First-principles data

With LDA, we obtain for the InSbSe$_{3}$(100) surface (No. 62) (t$_{film}$ = 5.0 Å) (remark: doubtful: it includes the strain energy of another functional's geometry) a specific surface energy of 0.4 J/m^2.
With LDA, we obtain for the (11-20) surface of CsInVCl6 (P312) (13.0 Å film) (remark: not the ground state; doubtful: it includes the strain energy of another functional's geometry) a specific surface energy of 0.3 J/m^2.
Calculations on the Au$_{2}$InSn(11-20) surface (No. 160) (t$_{film}$ = 5.9 Å) with PET-OMat-S (machine-learned potential) yield a specific surface energy of 0.5 J/m^2.
With HSE06, we obtain for the CGe$_{6}$Si(11-20) surface (No. 160) (t$_{film}$ = 3.8 Å) (remark: doubtful: it includes the strain energy of another functional's geometry) a specific surface energy of 0.6 J/m^2.
Calculations on the (110) surface of Cu2SiS3 (Cmc21) (10.9 Å film) with PBEsol yield a specific surface energy of 0.4 J/m^2.
Calculations on the Al$_{4}$MnPd$_{3}$(110) surface (No. 123) (t$_{film}$ = 4.2 Å) with PBEsol yield a specific surface energy of 1.5 J/m^2.
With r²SCAN+SOC, we obtain for the N$_{5}$Nb$_{4}$(110) surface (No. 87) (t$_{film}$ = 14.5 Å) (remark: doubtful: it includes the strain energy of another functional's geometry) a specific surface energy of 2.3 J/m^2.
Calculations on the C$_{2}$MoU(001) surface (No. 62) (t$_{film}$ = 16.5 Å) with r²SCAN+SOC (remark: doubtful: it includes the strain energy of another functional's geometry) yield a specific surface energy of 3.1 J/m^2.
With HSE06, we obtain for the (100) surface of SnS (I4/m) (5.5 Å film) a specific surface energy of 0.1 J/m^2.
Calculations on the CaNb$_{2}$O$_{6}$Sr(100) surface (No. 121) (t$_{film}$ = 8.4 Å) with r²SCAN+rVV10 yield a specific surface energy of 1.6 J/m^2.
Calculations on the AlAs$_{3}$In$_{4}$Sb$_{2}$(11-20) surface (No. 160) (t$_{film}$ = 8.7 Å) with optPBE-vdW (remark: doubtful: it includes the strain energy of another functional's geometry) yield a specific surface energy of 0.5 J/m^2.
With HSE12, we obtain for the (001) surface of Ta2Pd (Fmmm) (12.8 Å film) (remark: doubtful: it includes the strain energy of another functional's geometry) a specific surface energy of 3.7 J/m^2.